Computed values

MoSeTe (P63mc) | HSEsol | computed smallest direct gap: 1.753 eV
β-Ge3N4(0001) slab, 7.7 Å thick film | DFT-PBE (remark: doubtful: it includes the strain energy of another functional's geometry) | surface energy: 1.97 J/m2
AuCuIn2 (P-3m1), (10-10) surface, 3.6 Å film | DFT-PBEsol (remark: doubtful) | density of states within about 0.2 eV of the Fermi level: 0.593 states/eV per atom
GeSiCSn (P3m1), neutral tin on the germanium site, supercell of 36 atoms | AM05 | density of states within about 0.4 eV of the Fermi level: 0.108 states/eV per atom
Na2Cu2TeO6 (C2/m), neutral tellurium on the copper site, supercell of 33 atoms | DFT (r2SCAN) | mean outward shift of the defect site's first shell of neighbours: 0.150 Å | largest shift of a host atom: 0.521 Å
delta1-MoN(11-20) slab, 10.0 Å thick film | DFT (r2SCAN) | density of states within about 0.2 eV of the Fermi level: 0.461 states/eV per atom
ordered Sc0.5In0.5N(11-20) slab (P3m1), 8.9 Å thick film | DFT-PBE | surface energy: 1.39 J/m2
YB2C2 (C2/m), substitutional nitrogen on the boron site, sublattice concentration 1/12 | MACE-MPA-0 (machine-learned potential) | substitution energy: 3.05 eV